DFT results

| formula | system | theory | remark | result |
|---|---|---|---|---|
| Si(100)-(2×1), with one Cl on each dimer atom | etch step ClF3(g) → ClF (near the surface, with no covalent bond to it) + F (held as an anion, near the surface but with no covalent bond to it) + F (on the site's own Si), with the surface's Si-Si parted (the first reaction of ClF3 near the Si-Si dimer bond of (*Si)2(*SiCl)SiCl), 1.18 nm² cell | r²SCAN+rVV10 | the path was followed in a higher electronic state | ΔZPE_rxn (separated reactants → product) -0.04 eV |
| 4H-SiC(0001), with one H on each top Si atom | etch step (*C)3Si• + Br2(g) → (*C)3SiBr + Br(g) (the dangling bond taking Br from Br2), 0.98 nm² cell | r²SCAN+rVV10 | on the hexagonally stacked one of this polytype's two terraces; without the halogen atom's spin-orbit coupling | zero-point correction ΔE_ZPE to the energy of reaction from isolated reactants to isolated products 0.02 eV |